First-principles data

VMo$_4$ (R$\bar{3}$m, #166) | DFT-r2SCAN | unit-cell parameter a 4.408 Å | unit-cell edge length c 13.48 Å
Pt$_2$PdB(1 0 0) surface (Cmcm, #63), thickness t = 6.7 Å | HSE12s (remark: doubtful: it includes the strain energy of another functional's geometry) | surface energy per unit area 1.4 J/m^2